Q: What does DFT (PBEsol) give for α-quartz SiO2 (P3221)?
A: The energy relative to the rutile structure is -59.09 meV/atom.

Task: estimate the DFT (r2SCAN) result for palladium(IV) oxide (PdO$_{2}$) (Fm$\bar{3}$m, cubic) (remark: doubtful: it includes the strain energy of another functional's geometry).
Answer: energy relative to the rutile structure 327.9 meV/atom

Task: estimate the DFT-LDA result for RuO2 (Fm-3m) (remark: doubtful: it includes the strain energy of another functional's geometry).
Answer: energy relative to the rutile structure 151.7 meV/atom

Task: estimate the DFT (PBEsol) result for magnesium dihydride (MgH$_{2}$) (Pnma, orthorhombic).
Answer: energy relative to the rutile structure 48.58 meV/atom

Q: What does SevenNet-l3i5 (machine-learned potential) give for β-platinum(IV) oxide?
A: The energy relative to the rutile structure is -22.00 meV/atom.

Q: What does DFT (PBEsol) give for rutile SnO2 (P42/mnm) (started as Pnnm) (remark: doubtful: it includes the strain energy of another functional's geometry)?
A: The energy relative to the rutile structure is -0.09 meV/atom.

Task: estimate the MACE-MPA-0 (machine-learned potential) result for NbO2 (I41/amd).
Answer: energy relative to the rutile structure -13.20 meV/atom

Q: What does DFT (PBE) give for HfO2 (I41/amd) (remark: doubtful: it includes the strain energy of another functional's geometry)?
A: The energy relative to the rutile structure is 212.9 meV/atom.

Q: What does DFT (PBEsol) give for titania (TiO$_{2}$) (Pnma, orthorhombic)?
A: The energy relative to the rutile structure is 34.77 meV/atom.

Q: What does WC give for fluorite iridium dioxide (remark: doubtful: it includes the strain energy of another functional's geometry)?
A: The energy relative to the rutile structure is 406.8 meV/atom.

Q: What does MACE-MPA-0 (machine-learned potential) give for GeO2 (Fm-3m)?
A: The energy relative to the rutile structure is 560.9 meV/atom.